Computed values

When Ar_i in ordered Hf0.5Zr0.5O2 (P2_1) (ordered alloy) is calculated with DFT-r2SCAN (remark: this charge state isn't settled), the Bader charge of the Ar atom (defect charge +4) is -0.02 e, the Bader charge of the Ar atom (defect charge -1) is -0.04 e, the Bader charge of the Ar atom (defect charge -2) is -0.04 e and the Bader charge of the Ar atom (defect charge -4) is -0.06 e.